Calculated properties

Calculations on interstitial H (charge +1; 5.7 Å into the amorphous HfO2 from the interface; nearest its centre are H at 0.0 Å, O at 1.0 Å and O at 1.8 Å) in a stack of a-HfO₂ on a-InGa₃Zn₂O₈ with PBEsol on HSE06 geometries (remark: atoms' shifts narrowly missed their lab check; one small model of the interface; includes a wider rearrangement of the stack) yield a defect-induced Hf 4f core-level binding-energy shift without final-state effects, for an individual atom 3.3 Å from the defect centre of 0.10 eV, a defect-induced O 1s core-level binding-energy shift without final-state effects, for an individual atom 3.5 Å from the defect centre of 0.15 eV, a defect-induced O 1s core-level binding-energy shift without final-state effects, for an individual atom 3.6 Å from the defect centre of 0.00 eV and a defect-induced O 1s core-level binding-energy shift without final-state effects, for an individual atom 3.7 Å from the defect centre of 0.26 eV.
Calculations on an O vacancy with added N (charge +1; 0.6 Å into the orthorhombic Hf0.5Zr0.5O2 from the interface; nearest its centre are N at 0.0 Å, O at 1.5 Å and Zr at 2.0 Å) in a stack of orthorhombic Hf0.5Zr0.5O2(100) on amorphous SiO2 with PBEsol on HSE06 geometries (remark: atoms' shifts narrowly missed their lab check; one small model of the interface; the alloy is an ordered stand-in; includes a wider rearrangement of the stack) yield a defect-induced Hf 4f core-level binding-energy shift without final-state effects, for an individual atom 3.1 Å from the defect centre of 0.19 eV and a defect-induced Zr 3d core-level binding-energy shift without final-state effects, for an individual atom 3.3 Å from the defect centre of 0.15 eV.
With PBEsol on HSE06+D3(BJ) geometries, we obtain for an O vacancy (charge +2; 4.2 Å into the amorphous HfO2 from the interface; nearest its centre are O at 1.8 Å, Hf at 2.3 Å and O at 2.4 Å) in a stack of amorphous HfO₂/monolayer WS₂ stack (remark: atoms' shifts narrowly missed their lab check; one small model of the interface) a defect-induced Hf 4f core-level binding-energy shift without final-state effects, for an individual atom 3.3 Å from the defect centre of 0.27 eV, a defect-induced Hf 4f core-level binding-energy shift without final-state effects, for an individual atom 3.5 Å from the defect centre of 0.21 eV and a defect-induced O 1s core-level binding-energy shift without final-state effects, for an individual atom 3.6 Å from the defect centre of 0.20 eV.